Computed values

RPBE-D3//r2SCAN+rVV10 run on SiMe3Cl adsorbed on a free monolayer of MoS2, coverage 0.72 per nm², intact (remark: not checked against measurements) finished: E_slab+ads − E_slab − E_ads,free = -0.43 eV
LAK on r2SCAN geometries run on amorphous InGaZnO_x (In/Ga/Zn molar ratio 4/1/1), Ga atom (bonded to 5 O; 2.77 Å from the defect) at interstitial H (charge -1; as a hydroxyl; nearest metals Ga at 2.5 Å, In at 2.6 Å, In at 2.7 Å, Ga at 2.8 Å and In at 3.1 Å) (remark: such values missed their lab check; a learned potential made the glass; metals trap two of the electrons, and in HSE06 such forms are almost never as stable as charge +1; includes a lasting rearrangement of the glass) finished: NQCC C_Q for Ga-71 = 27.0 MHz
r2SCAN+rVV10 run on Wulff shape of monoclinic (P21/c) Hf0.5Zr0.5O2, bare, built from the faces (-101), (-111), (001), (010), (011), (100), (101), (110), (111) (remark: not checked against measurements) finished: area share of the (011) faces = 1 %, area share of the (110) faces = 3 %, area share of the (101) faces = 0.0 %
ωB97M-V/SMD//B3LYP-D4 with no outer waters run on aqueous conversion of [Ag(SO4)(H2O)3]⁻ (distorted tetrahedral, singlet, ligand bound by 1 sulfuryl O) to [Ag(SO4)(H2O)2]⁻ (T-shaped, singlet, ligand bound by 1 sulfuryl O), balanced by liquid water; ligand, in any protonation state: sulfate (remark: not checked against measurements; a structure keeps a stray imaginary mode) finished: standard Gibbs free energy change at 25 °C = 0.1 kJ mol⁻¹
r2SCAN on r2SCAN+rVV10 geometries run on HfO2 (amorphous), reaction Hf-O + NH3 → Hf-NH2 + H-O of one molecule with one Hf-O bond, one representative scissile bond (2.2 Å), attacked Hf centre bound to 6 O, leaving-group O bound to 4 Hf at 99°, 102° and 105° to the scissile bond (remark: barely checked against measurements; a learned potential made the glass; other bonds change too; probably about 0.2 eV too low, to judge by coupled cluster on molecules; the search is unsure in glasses with a metal; includes the molecule's move from another atom, where it may react more easily; the attacked bond doesn't fully break) finished: barrier height from the molecule's lowest-energy configuration adjacent to the bond = 3.09 eV
scalar-relativistic Hartree-Fock run on neutral Ne atom interacting with a neutral Rh atom in vacuum, energies in the center-of-mass system, collision at zero impact parameter, lowest state found (remark: not checked against measurements) finished: internuclear separation at closest approach for E = 1000 eV = 0.482 Å, internuclear separation at closest approach for E = 3000 eV = 0.3156 Å
ωB97M-V//ωB97X-D3(BJ) run on dissociative electron attachment to gas-phase CF3CF2CHF2 yielding CF3CF2CHF⁻ + F, parent molecule: 1,1,1,2,2,3,3-heptafluoropropane (remark: not checked against measurements) finished: thermodynamic threshold (T = 0 K) = 3.24 eV
ωB97X-D3(BJ) run on reaction of CuCl with CH3OH to form Cu(CH3O) and HCl in the gas phase finished: R_Cu–Cl (reacting bond in reactant 1) = 2.08 Å, Mayer bond order of the reacting Cu-Cl bond in the first reactant = 0.94, Cu Hirshfeld charge (first reactant) = 0.42 e, separation between the H and O atoms of the second reactant's reacting bond = 0.96 Å, Mayer bond order (MBO) of the reactive H–O bond in the second reactant = 0.98
transition-state theory on rev-vdW-DF2//r2SCAN+rVV10 run on bare Mo(110), reaction HfCl4 → HfCl3* + Cl* at a full inhibitor layer of bis(dimethylamino)dimethylsilane (bound by SiMe2(NMe2)2 → SiC6H17N2* + ½ H2; 2.0 per nm²), 1.54 nm² cell, gas at 10 Pa (remark: not checked against measurements; from a constrained structure, not a true saddle; the inhibitors move aside, over an unknown barrier; the top may be a constrained point on the way into the layer; with estimated vibrations) finished: lg(r_net / s⁻¹) per site, competing pathways excluded, T = 150 °C = -4.0, lg(r_net / s⁻¹) per site, competing pathways excluded, T = 250 °C = -3.2, lg(r_net / s⁻¹) per site, competing pathways excluded, T = 350 °C = -2.7
DFT (PBEsol) run on Cu [Fm-3m], (110) face, unreconstructed surface (remark: not checked against measurements) finished: vacuum work function = 4.49 eV [measured: work function = 4.7 eV (fcc, (110) face)]
ωB97M-V//ωB97X-D3(BJ) run on gas-phase dissociation Zr(NMe2)(OH)2⁻ → Zr(NMe2)(OH)⁻ + OH (remark: not checked against measurements; more diffuse functions might bind the anion more) finished: 0 K dissociation energy = 5.39 eV
r2SCAN + Landauer transport run on P substituting for Si at the (131) twin boundary in C54 TiSi2, coverage of 2.74 solute atoms per nm², with c the longest axis and a the shortest (remark: this method missed its lab check on pure metals' clean boundaries; may not be converged) finished: segregation-induced change in GB specific resistance = -0.050 fΩ m², Sharvin-corrected specific resistance = 1.89 fΩ m², electron reflection coefficient R (mean) = 54.1 %, Landauer G/A = 0.2864 ×10¹⁵ S/m²
DFT (PBEsol) run on wurtzite GaN alloyed with In at 41.7% of the cation sites, zero stress, single Ga28In20N48 SQS, monodomain state (remark: not checked against measurements) finished: elastic tensor component C11 = 275 GPa, elastic tensor component C12 = 117 GPa, elastic tensor component C13 = 93 GPa, elastic tensor component C33 = 299 GPa, elastic tensor component C44 = 69 GPa
HSE06 on r2SCAN geometries run on amorphous In-Ga-Zn oxide (In:Ga:Zn = 4:2:3), Ga atom (bonded to 4 O; 3.08 Å from the defect) at interstitial H (charge -1; as a hydroxyl; nearest metals Zn at 2.5 Å, In at 2.7 Å, In at 2.7 Å, In at 2.9 Å and Ga at 3.1 Å) (remark: such values missed their lab check; a learned potential made the glass; it may ionize in a larger cell; metals trap two of the electrons, and in HSE06 such forms are almost never as stable as charge +1) finished: NQCC C_Q for Ga-71 = -24.8 MHz
r2SCAN+rVV10//rev-vdW-DF2 run on tetragonal ZrH2 (remark: not checked against measurements) finished: enthalpy of formation = -0.66 eV atom⁻¹ [measured: formation enthalpy = -169 kJ/mol (single crystal, 298 K)]
HSE06 on r2SCAN geometries run on amorphous InGaZnO_x (In/Ga/Zn molar ratio 5/1/6), O atom (bonded to 1 In, 1 Ga and 2 Zn; 3.45 Å from the defect) at interstitial H (charge -1; as a hydroxyl; nearest metals Zn at 2.4 Å, Zn at 2.5 Å, In at 2.7 Å, Zn at 2.9 Å and Zn at 3.3 Å) (remark: such values missed their lab check; a learned potential made the glass; it may ionize in a larger cell; metals trap two of the electrons, and in HSE06 such forms are almost never as stable as charge +1; the sign means little, as η is near 1) finished: NQCC C_Q for ¹⁷O = -1.71 MHz
ωB97X-D3(BJ) run on gaseous CHF2O⁻, singlet, anion of: difluoromethoxy radical finished: bond length r(C-F) = 1.483 Å, d(C–H) = 1.110 Å, d(C–O) = 1.231 Å
transition-state theory on r2SCAN+rVV10 run on SiO2 (amorphous), one NH3 molecule, passing through a ring of 12 Si and 12 O at one periodic cell's bottleneck, centred 2.2 Å from the nearest atom of the undisturbed structure, closest contact 2.10 Å between H of the gas and O of the glass (remark: not checked against measurements; a learned potential made the glass; a lower path may be missing; uncertain by an order of magnitude or more; a real film may be far more permeable) finished: log₁₀[P/(mol m⁻¹ s⁻¹ Pa⁻¹)] (that cell, dilute gas, 200 °C) = -20.7, log₁₀[P/(mol m⁻¹ s⁻¹ Pa⁻¹)] (that cell, dilute gas, 400 °C) = -18.9, log₁₀[P/(mol m⁻¹ s⁻¹ Pa⁻¹)] (that cell, dilute gas, 900 °C) = -17.0
transition-state theory on HSE06-D3(BJ)//r2SCAN+rVV10 run on clean Ge(111)-2×2 adatom surface, reaction BH3(g) → BH2* + H* (dissociative adsorption; BH2 goes to the Ge rest atom and H to the Ge adatom) at an adatom and the nearest rest atom (bare Ge and bare Ge), 1.66 nm² surface cell (remark: r2SCAN+rVV10 missed its lab check on barriers; other bonds change too) finished: common logarithm of the barrier-crossing frequency per free site, in s⁻¹, from the gas at 1 Torr and 400 °C = 4.6, common logarithm of the barrier-crossing frequency per free site, in s⁻¹, from the gas at 1 Torr and 500 °C = 4.3, common logarithm of the rate constant in s⁻¹ for the adsorbed reactant to cross the barrier at 300 °C = 3.8, common logarithm of the rate constant in s⁻¹ for the adsorbed reactant to cross the barrier at 400 °C = 5.0, common logarithm of the rate constant in s⁻¹ for the adsorbed reactant to cross the barrier at 500 °C = 6.0
DFT (r2SCAN) run on amorphous In-Zn oxide (In:Zn = 1:5), O atom (neighbours Zn at 1.97 Å (which has 4 O), Zn at 1.97 Å (4 O), Zn at 1.98 Å (4 O), Zn at 2.02 Å (4 O); 2.38 Å from the defect) at interstitial H (charge 0; as H on metal; nearest metals Zn at 1.7 Å, Zn at 1.7 Å, Zn at 2.6 Å, Zn at 2.8 Å and Zn at 2.9 Å) (remark: a learned potential made the glass; this form is never the stable one in HSE06) finished: ¹⁷O isotropic hyperfine coupling constant = -45.6 MHz, ¹⁷O hyperfine coupling Axx (smallest-magnitude principal value) = -25.0 MHz, intermediate-magnitude principal value of the ¹⁷O hyperfine tensor = -25.2 MHz, ¹⁷O HFC tensor principal value of greatest magnitude = -86.7 MHz
ωB97X-D3(BJ) run on gas-phase protolysis Ti(N(CH3)2)4 + N2H4 → Ti(N(CH3)2)3(NH2NH) + HN(CH3)2 finished: R_Ti–N (reacting bond in reactant 1) = 1.90 Å, Mayer bond order of the reacting Ti-N bond in the first reactant = 0.96, Ti Hirshfeld charge (first reactant) = 0.51 e, separation between the H and N atoms of the second reactant's reacting bond = 1.02 Å, Mayer bond order (MBO) of the reactive H–N bond in the second reactant = 0.99
HSE06 on r2SCAN geometries run on amorphous In-Ga-Zn oxide (In:Ga:Zn = 2:1:1), O atom (bonded to 2 In and 1 Ga; 2.99 Å from the defect) at an O vacancy (charge +2; the missing O was bonded to 3 In and 1 Zn; nearest metals In at 2.1 Å, In at 2.4 Å, Zn at 2.5 Å, In at 2.8 Å and Zn at 3.1 Å) (remark: such values missed their lab check; a learned potential made the glass; includes a lasting rearrangement of the glass) finished: NQCC C_Q for ¹⁷O = 5.11 MHz
r2SCAN on HSE06 geometries run on beta-Ga2O3, (V_{Ga}–H_{i}) defect complex, charge -1, spin 1/2, on the Ga site with 4 O at a mean 1.84 Å, about Cs symmetry, nucleus: Ga with 6 O at 1.92 to 2.09 Å, 1.98 Å from the atom with the most spin, mean of 2 alike finished: ⁶⁹Ga quadrupole coupling constant = 10.9 MHz, ∫(ρ↑ − ρ↓) dV over the atom's Voronoi cell = -0.008 electrons
r2SCAN+rVV10 run on amorphous Zn2SiO4, reaction Si-O + H2O → Si-OH + H-O of one molecule with one Si-O bond, at one 1.62 Å bond picked for a low transition state, with the attacked Si bonded to 4 O, and the leaving O to 1 Si and 2 Zn at angles of 95° and 142° to the bond, with the molecule beside it, before it reacts (remark: a learned potential made the glass; other bonds change too) finished: Bader atomic charge Q of the attacked silicon centre = 3.22 e, Bader charge of the leaving oxygen = -1.49 e, Bader charge of the oxygen from the molecule = -1.30 e, QTAIM charge of the transferred H atom = 0.65 e